First-principles data

Calculations on F_C in diamond (carbon) with DD-RSH-CAM yield a shortest F–C separation, defect charge +1 of 1.36 angstrom, a F dopant offset from the lattice site at q = +1 of 0.39 angstrom, a shortest F–C separation, defect charge 0 of 1.32 angstrom, a F dopant offset from the lattice site at q = 0 of 0.44 angstrom, a shortest F–C separation, defect charge -1 of 1.30 angstrom and a F dopant offset from the lattice site at q = -1 of 0.49 angstrom.